DFT results

crystal & theory & remark & adatom migration barrier for hopping in the most favourable direction [eV] \\
\hline
single Ni adatom on a monolayer of Ni adopting the in-plane lattice of Cu(111) & RPBE & not checked against measurements; the added element's arrangement is assumed & 0.097 \\
rhodium adatom on tungsten (110) & r²SCAN+rVV10 & this method missed its lab check on barriers & 0.767 \\
single Cu adatom on Ge-substituted Ru(0001) (Ge in 1/4 of the top layer) & RPBE & not checked against measurements; the added element's arrangement is assumed & 0.258 \\